Computed values

| Formula | Symmetry | Case | Functional | Remark | Result |
|---|---|---|---|---|---|
| Mg4IrPdGe2 | P-6m2 | tin atom occupying a germanium lattice site (next to 3 Ir), dopant: Sn, 25% | PBEsol+SOC | - | electronic density of states near the Fermi level (within about 0.4 eV) 0.216 states/eV per atom |
| BaAuZnIn | R3m | - | r2SCAN+D3(BJ)-ATM | - | electronic density of states near the Fermi level (within about 0.4 eV) 0.617 states/eV per atom |
| IrCo9 | P-6m2 | Ni substituting for Co (site 4 of 5), 11.1% Ni | r²SCAN | - | electronic density of states near the Fermi level (within about 0.4 eV) 0.832 states/eV per atom; spin polarisation in the vicinity of the Fermi level -56.74 %; net spin magnetic moment per cell 15.68 μB; largest local spin magnetic moment μ_spin 1.973 μB |
| Ca3GaO | Pm-3m | cadmium atom occupying a gallium lattice site, 1/8 substitution | HSE06 | - | electronic density of states near the Fermi level (within about 0.4 eV) 0.414 states/eV per atom |
| Fe13Ge3 | Pm-3m | gold atom occupying a germanium lattice site, 1/6 substitution | GGA-PBEsol | - | electronic density of states near the Fermi level (within about 0.4 eV) 0.969 states/eV per atom; spin polarisation in the vicinity of the Fermi level -13.44 %; net spin magnetic moment per cell 52.72 μB; largest local spin magnetic moment μ_spin 2.491 μB |
| CaMg8Al4 | C2/m | neutral interstitial magnesium, 26-atom supercell | MS-B86bl | - | electronic density of states near the Fermi level (within about 0.4 eV) 0.382 states/eV per atom |
| Ba2GeTe5 | Cm | - | HSE06 | - | electronic density of states near the Fermi level (within about 0.4 eV) 0.088 states/eV per atom |
| Ti2ZnO | P2_1/m | - | SOGGA | - | electronic density of states near the Fermi level (within about 0.4 eV) 0.693 states/eV per atom |
| ZrRuAl | P31m | - | GGA-PBEsol | - | electronic density of states near the Fermi level (within about 0.4 eV) 0.683 states/eV per atom |
| L12 FePd3 | - | lead atom occupying a palladium lattice site, 1/24 substitution | HISS | - | electronic density of states near the Fermi level (within about 0.4 eV) 0.351 states/eV per atom; spin polarisation in the vicinity of the Fermi level -30.65 %; largest local spin magnetic moment μ_spin 3.941 μB |
| Fe4Pt5 | I4/mmm | - | r²SCAN | - | electronic density of states near the Fermi level (within about 0.4 eV) 0.786 states/eV per atom; spin polarisation in the vicinity of the Fermi level -53.54 %; largest local spin magnetic moment μ_spin 3.335 μB |
| CoSi | P2_1/c | manganese atom occupying a cobalt lattice site, 1/16 substitution | r2SCAN+rVV10 | - | electronic density of states near the Fermi level (within about 0.4 eV) 0.251 states/eV per atom; spin polarisation in the vicinity of the Fermi level -20.65 %; net spin magnetic moment per cell 1.702 μB; largest local spin magnetic moment μ_spin 1.033 μB |
| Ni3InSnS2 | R-3m | - | SCAN | - | electronic density of states near the Fermi level (within about 0.4 eV) 0.435 states/eV per atom |
| Nb3Ti5C8 | R3m | scandium atom occupying a titanium lattice site (site 4 of 5), dopant: Sc, 20% | SG4 | - | electronic density of states near the Fermi level (within about 0.4 eV) 0.267 states/eV per atom |
| Mo2RhPt | P4/mmm | neutral antisite platinum on the molybdenum sublattice, 32-atom supercell | GGA-PBEsol | - | electronic density of states near the Fermi level (within about 0.4 eV) 0.785 states/eV per atom |
| Co7Ge3Si | P3m1 | Cu substituting for Co (next to 6 Co, 2 Ge and 3 Si), 1 in 21 | r2SCAN+rVV10 | doubtful: the cells may differ in a second way, such as a distortion that only some of them made, so their differences needn't come from the stated change | electronic density of states near the Fermi level (within about 0.4 eV) 0.668 states/eV per atom; spin polarisation in the vicinity of the Fermi level -33.59 % |
| In2Ag2Au2BiSb | Amm2 | - | r²SCAN | - | electronic density of states near the Fermi level (within about 0.4 eV) 0.379 states/eV per atom |
| Mg2Pd4Pt2B | I4/mmm | - | LAK | - | electronic density of states near the Fermi level (within about 0.4 eV) 0.442 states/eV per atom |
| W2N | P63/mmc | neutral W vacancy, 24-atom cell | HISS | - | electronic density of states near the Fermi level (within about 0.4 eV) 0.372 states/eV per atom |
| BaPt2Al2 | I4/mmm | Pd substituting for Pt, 10% Pd | r2SCAN+rVV10+SOC | - | electronic density of states near the Fermi level (within about 0.4 eV) 0.442 states/eV per atom |
| Cu2SnTe3 | Cm | zinc atom occupying a copper lattice site, 1/10 substitution | r²SCAN | - | electronic density of states near the Fermi level (within about 0.4 eV) 0.313 states/eV per atom |
| Ga4NP2As | P3m1 | - | GGA-PBEsol | - | electronic density of states near the Fermi level (within about 0.4 eV) 0.064 states/eV per atom |
| NbW2CrN2 | P4mm | - | GGA-PBEsol | - | electronic density of states near the Fermi level (within about 0.4 eV) 0.505 states/eV per atom; spin polarisation in the vicinity of the Fermi level 24.29 %; largest local spin magnetic moment μ_spin 1.786 μB |
| Hf5Te4 | I4/m | - | r²SCAN | - | electronic density of states near the Fermi level (within about 0.4 eV) 0.552 states/eV per atom |